wolframite-type ScTaO4, -1% [010] uniaxial strain by DFT (r2SCAN) → minimum optical phonon frequency ω_min at the Γ point (imaginary modes negative) 116.0 cm-1, relative permittivity ε_r (electronic contribution, averaged over directions) 4.670, static refractive index n(0) averaged over directions 2.161
SrMgSe2 (R-3m), +1.5% biaxial strain in the (0001) plane by DFT (r2SCAN) → lattice constant a 4.214 angstrom, lattice parameter c 20.18 angstrom, density 4.334 g/cc, avg. NN distance r_NN 2.900 angstrom, shortest Se–X distance (X in the first shell) 2.837 angstrom, longest Se bond length in the first coordination shell 3.088 angstrom
SrRh2As2 (I4/mmm), +3.6% [001] uniaxial strain by AM05 → volume 19.6 Å³ per atom
PdCu5 (P-62m) by hybrid DFT (HSE06) → electronic DOS in a window of about ±0.2 eV centered on the Fermi energy 0.253 states/eV per atom
Zr2Pd3Si (R-3m) by PBEsol+SOC → electronic DOS in a window of about ±0.2 eV centered on the Fermi energy 1.401 states/eV per atom
PtAg5 (Cmmm) by DFT-PBEsol → volume 16.3 Å³ per atom
MgHg2Zn2Se5 (I-4m2) by MACE-MPA-0 (machine-learned potential) → G_H 17.24 GPa, isotropic Young's modulus in the Voigt–Reuss–Hill (VRH) scheme 46.02 GPa, single-crystal elastic constant C11 75.18 GPa, single-crystal elastic constant C12 23.11 GPa, single-crystal elastic constant C13 40.01 GPa, single-crystal elastic constant C33 61.06 GPa
SnPbGe2 (Pmc21) by DFT-PBEsol → minimum optical phonon frequency ω_min at the Γ point (imaginary modes negative) 24.60 cm-1
SrCu4P2 (R-3m) by PET-OMat-S (machine-learned potential) → formation energy -0.41 eV/atom
Al4NP3 (P-4m2) by GFN1-xTB (tight binding) → bulk modulus 74 GPa
CaZn2In (Fm-3m) by DFT-PBEsol → formation energy -0.24 eV/atom
Nb2Ru2CN (Imm2) by DFT (r2SCAN) → volume 12.5 Å³ per atom
BiTeF (P63mc), -2% (0001) biaxial strain by PET-MAD-S 1.6 (machine-learned potential) → minimum optical phonon frequency ω_min at the Γ point (imaginary modes negative) 12.57 cm-1
Zn2HgAsI3 (Pm), +2.4% biaxial strain in the (010) plane by DFT (r2SCAN) → volume 36.2 Å³ per atom
VNO (P21/c) by DFT-PBEsol → aggregate shear-wave velocity V_S 4.819 km s⁻¹, Debye temperature from elastic wave velocities 776.2 K
Cr2FeAl (Pmmm), +2.4% (001) biaxial strain by optB88-vdW+SOC (remark: doubtful) → electronic DOS in a window of about ±0.2 eV centered on the Fermi energy 0.866 states/eV per atom, maximum spin magnetic moment on a single atom 1.462 Bohr magnetons, max. abs. orbital moment on a single atom 0.030 Bohr magnetons